Simulation summary

When ordered Ba₁.₅Sr₃.₅In₂ (C2/m) is calculated with r²SCAN, the free-carrier plasma frequency is 0.91 eV, the vF,rms is 1.51 ×10⁵ m/s, the ρ0 × λ is 98.7 ×10⁻¹⁶ Ω m², the lowest plasma frequency ωp is 0.80 eV, the largest principal value of ωp is 0.99 eV and the figure of merit ρλ along the optimal transport axis is 84.5 ×10⁻¹⁶ Ω m².
When TiCu (P4mm) is calculated with r²SCAN, the Ti 3d orbital occupancy per atom is 3.0, the DOS-weighted average of E − EF over occupied Ti 3d states is -1.53 eV, the Cu 3d orbital occupancy per atom is 9.7 and the DOS-weighted average of E − EF over occupied Cu 3d states is -3.51 eV.
When RbLuCdSe₃ (Cmcm) is calculated with r²SCAN+rVV10, the energy spacing of the two uppermost valence bands is 0.03 eV.
When Ca₂Pd₆Zn₉ (P6/mmm) is calculated with r²SCAN, the electric field gradient (EFG) Vzz at calcium nuclei is 5.35 ×10²¹ V/m², the η of the EFG at Ca is 0.00, the Ca NQCC (absolute value) is 5.28 MHz and the highest Ca NQR frequency is 1.13 MHz.
When CaRhIn6 (P4/mmm) is calculated with r²SCAN, the mean net atomic charge of Ca from Bader analysis is 1.40 e, the mean net atomic charge of Rh from Bader analysis is -0.99 e and the mean net atomic charge of In from Bader analysis is -0.07 e.
We ran r²SCAN+rVV10 on RaSr2Sb2 (P-3m1) and found that its me* is 0.64 m_e.
When TaCuGa₂ (P4/mmm) is calculated with r²SCAN, the calculated VBM–CBM gap is 0.00 eV.
When barium ethanedioate (BaC₂O₄) (P1̄) is calculated with r²SCAN, the atomic volume is 13.7 Å3/atom.
We ran r²SCAN on La₂RhSn₃ (Cm) and found that its average Bader volume of La is 24.3 Å³, its average Bader volume of Rh is 24.8 Å³ and its average Bader volume of Sn is 28.6 Å³.
We ran r²SCAN on Ba₂Pt₂Ga (C2/c) and found that its Pt–Ga nearest-neighbor distance is 2.62 angstrom and its Ba–Pt nearest-neighbor distance is 3.21 angstrom.
When SrRhN (P42/mmc) is calculated with r²SCAN, the Sr 4d partial density of states at the Fermi level per eV per Sr atom is 0.17, the Rh 4d partial density of states at the Fermi level per eV per Rh atom is 0.56 and the N 2p partial density of states at the Fermi level per eV per N atom is 0.27.
We ran r²SCAN on LaAg₄Al (Cmmm) (remark: metallic, and in good metals electrons carry most of the heat) and found that its B/G is 2.49, its longitudinal wave velocity is 4.09 km/s, its transverse elastic wave velocity vt is 2.09 km/s, its average acoustic velocity is 2.35 km/s, its Debye temp. is 255 K and its minimal lattice thermal conductivity (k_min) is 0.61 W m⁻¹ K⁻¹.
When Ti₂MnPdPt₂Al₂ (P4̄m2) is calculated with r²SCAN, the electronic DOS at the Fermi energy is 0.51 per eV per atom.
We ran r²SCAN on Hf₂AsN (R3m) and found that its Hf 5d partial density of states at the Fermi level per eV per Hf atom is 0.11, its As 4s partial density of states at the Fermi level per eV per As atom is 0.002, its As 4p partial density of states at the Fermi level per eV per As atom is 0.015 and its N 2p partial density of states at the Fermi level per eV per N atom is 0.023.
We ran r²SCAN+rVV10 on RbCaAs (P4/nmm) and found that its hole effective mass mh* in the (001) plane is 3.6 m_e and its hole effective mass along the c axis is 2.5 m_e.
We ran r²SCAN+rVV10 on In₂BiTe (Cmcm) and found that its imaginary part of the interband dielectric function at 0.5 eV is 29, its imaginary part of the interband dielectric function at 0.75 eV is 24, its imaginary part of the interband dielectric function at 1 eV is 19, its imaginary part of the interband dielectric function at 1.25 eV is 24, its imaginary part of the interband dielectric function at 1.5 eV is 22 and its imaginary part of the interband dielectric function at 2 eV is 26.
We ran r²SCAN on La4RhPt (P21/m) and found that its Pt 5d orbital occupancy per atom is 8.8 and its DOS-weighted average of E − EF over occupied Pt 5d states is -3.62 eV.
When Y4Bi2SbSe (P2/m) is calculated with r²SCAN+rVV10, the free-carrier plasma energy without interband screening is 3.48 eV, the lowest principal unscreened plasma frequency is 3.41 eV, the lowest volume plasmon energy Ep is 0.88 eV, the transparency bandwidth above the plasmon resonance is 0.00 eV, the solar absorptivity of the opaque material is 62 % and the T_vis of a 10 nm film is 38 %.
When barium manganese trioxide (BaMnO₃) (P6₃cm) is calculated with r²SCAN+U, the average Bader volume of Ba is 23.0 Å³, the average Bader volume of Mn is 6.6 Å³ and the average Bader volume of O is 13.1 Å³.
We ran r²SCAN+U+rVV10 on ordered Cs₀.₅Li₀.₅FeCl₃ (P1) and found that its electron DOS mass mde is 16 m_e, its effective conduction band density of states (300 K) is 1.6e+21 cm^-3, its energy offset of the next same-spin conduction band is 0.02 eV, its effective mass of holes is 13 m_e, its density-of-states mass md* for holes is 7.8 m_e and its 300 K effective density of valence-band states NV is 5.4e+20 cm^-3.
We ran GW (G0W0@r²SCAN) on FeSbO₂F₂ (C2/c) and found that its calculated VBM–CBM gap is 3.05 eV.
When HfFe2P2 (I4/mmm) is calculated with r²SCAN, the ⟨ε2^inter⟩ (800–2500 nm) is 31.
When MnScCl6 (C2) is calculated with HSE06, the calculated VBM–CBM gap is 1.44 eV.
When CaB₂C₂ (P4/mbm) is calculated with r²SCAN, the Ca 3d partial density of states at the Fermi level per eV per Ca atom is 0.12, the B 2p partial density of states at the Fermi level per eV per B atom is 0.072 and the C 2p partial density of states at the Fermi level per eV per C atom is 0.13.